Simulation summary

DFT-HSE06 gives NaAg3Al2B2S8 [C2] (remark: doubtful: it includes the strain energy of another functional's geometry) an enthalpy of mixing ΔH_mix from the I-4 end members Ag2AlBS4 and Na2AlBS4 of 15.55 meV/atom.